Computed values

Within LAK on r2SCAN geometries, an O atom (bonded to 2 In and 1 Zn at 1.94 to 2.10 Å) (the lower in coupling of 2 such) in amorphous InGaZnO₄ cooled from the melt at 3 K/ps (pristine structure from quench run 3) (remark: such values missed their lab check; a learned potential made the glass) is found to have an electric quadrupole coupling constant C_Q of the O-17 nucleus of 4.25 MHz.